formula  space group  system  method  result
CoSbS$_{3}$  C2/m, monoclinic  -  r2SCAN+rVV10  lattice constant a 6.146 Å; lattice constant b 10.57 Å; lattice constant c 6.435 Å; density 4.615 g/cm³; mean distance to the nearest neighbour 2.315 Å; β of the conventional cell 107.5 °
post-perovskite MgGeO3  Cmcm  Ga substituting for Mg, 1 in 6  DFT-r2SCAN  lattice constant a 2.831 Å; lattice constant b 9.414 Å; lattice constant c 7.010 Å; mean distance from the doped site to its 8 nearest neighbours 2.306 Å; change in volume per atom 2.748 %
CaAl$_{2}$S$_{2}$Se$_{2}$  Cccm, orthorhombic  -  DFT-r2SCAN  lattice constant a 6.096 Å; lattice constant b 10.33 Å; lattice constant c 10.56 Å
K4RbF5  C2/m, monoclinic  -  DFT-HSE06  lattice constant a 12.75 Å; lattice constant b 3.841 Å; lattice constant c 9.424 Å; density 2.785 g/cm³; mean distance to the nearest neighbour 2.673 Å; β of the conventional cell 119.5 °
Ta$_{2}$Nb$_{10}$Sn$_{3}$As  Pmmm, orthorhombic  substitutional Pb on the Sn site (next to 10 Nb and 2 Ta), 1 out of 6  DFT-r2SCAN  lattice constant a 5.246 Å; lattice constant b 5.289 Å; lattice constant c 10.53 Å; mean distance from the doped site to its 12 nearest neighbours 2.981 Å; change in volume per atom 0.367 %
Pt$_{5}$Ni$_{3}$  P4/mmm, tetragonal  substitutional Zn on the Ni site (site 1 of 2), 8.33% Zn doping  DFT-PBEsol  lattice constant a 2.704 Å; lattice constant c 14.73 Å; mean distance from the doped site to its 12 nearest neighbours 2.650 Å; change in volume per atom 0.469 %
Zr$_{6}$NbRh$_{5}$  Immm, orthorhombic  -  DFT-r2SCAN  lattice constant a 4.636 Å; lattice constant b 6.685 Å; lattice constant c 13.87 Å; density 8.922 g/cm³; mean distance to the nearest neighbour 2.834 Å; shortest distance between two atoms 2.821 Å
WMo$_{3}$S$_{4}$Se$_{4}$  Imm2, orthorhombic  substitutional As on the S site (next to 2 Mo and 1 W), 6.25% As doping  r2SCAN+rVV10  lattice constant a 3.250 Å; lattice constant b 25.54 Å; lattice constant c 5.621 Å; mean distance from the doped site to its 3 nearest neighbours 2.534 Å; change in volume per atom -0.239 %